Calculated properties

r2SCAN meta-GGA predicts that tetragonal NaZn₂AlTe₄ (#121) has a formation energy of -0.65 eV/atom. SevenNet-l3i5+D3(BJ) (machine-learned potential) predicts that rhombohedral CaBiO₃ (#146) has a formation energy of -1.96 eV/atom. r2SCAN meta-GGA gives YCu4Zn2 (I4/mmm) a formation energy of -0.24 eV/atom. N12 gives orthorhombic AlIn₃AsBi₃ (#25) a formation energy of 0.09 eV/atom. r2SCAN meta-GGA gives hexagonal Re₂GaC (#194) a formation energy of 0.32 eV/atom. OFR2 predicts that Ta2GaC MAX phase (P63/mmc) has a formation energy of -0.57 eV/atom. DFT (PBEsol) predicts that monoclinic Y₄CSeS₂ (#10) has a formation energy of -1.71 eV/atom. HSE06 hybrid DFT gives orthorhombic Hf₄Nb₄InSn (#65) a formation energy of -0.18 eV/atom. optPBE-vdW predicts that tetragonal RbHgP (#129) has a formation energy of -0.15 eV/atom. AM05 predicts that cubic KBaSb (#216) (remark: doubtful: it includes the strain energy of another functional's geometry) has a formation energy of -0.73 eV/atom. DFT (PBEsol) gives Ra4TeSeF4 (Cmmm) a formation energy of -2.97 eV/atom. MS2 gives tetragonal LiHg₂TlSe₄ (#121) (remark: doubtful: it includes the strain energy of another functional's geometry) a formation energy of -0.42 eV/atom.